Simulation summary

Formula; Space group; Functional; Volume [Å^3/atom]
Ga2AuMg6; P-62m; r2SCAN; 19.6
Ca2MgAu9Zn2; C222; r2SCAN; 18.9